Computed values

AMSET without the carriers' screening of phonons (r2SCAN's bands fitted to HSE06's, with spin-orbit coupling) predicts that zinc blende CdSe [F-43m] has a Fröhlich scattering fraction for electrons in the impurity-free crystal at 600 K of 96 %, an AMSET n-type PF_best/PF_worst at 600 K and the optimal doping for the best axis of 1.0, a (S²σ)_max along the best-performing axis (n-type, T = 600 K, AMSET) of 3.9 μW/(cm K²), a σ (AMSET, ne = 10¹⁹ cm⁻³, T = 600 K) of 200 S/cm and a μn from AMSET at 600 K and 10¹⁹ electrons/cm³ of 125 cm²/(V s).
r2SCAN gives half-Heusler MgPtSb [F-43m] a V/N of 20.8 Å^3/atom.
PBEsol gives Ba2PtIn3 [Cm] a modulus of elasticity in shear of 14 GPa and a Young's modulus of elasticity of 38 GPa.
r2SCAN+rVV10, from the optical spectrum gives HoSnBi [Cmcm] a plasma frequency of the Drude term of 5.56 eV.